We ran r2SCAN meta-GGA on the (112) surface of MnPd2Zn in I4/mmm (remark: on (112), with the saddle 0.32 eV below the gas) and found that its barrier to splitting gaseous H2S in r2SCAN is 0.00 eV.